First-principles data

At the PET-OMat-S (machine-learned potential) level, a neutral missing potassium atom (v(K)) in K₃TeH [#221] (40-atom simulation cell, with respect to the elemental phases) shows an energy of formation of 1.03 eV.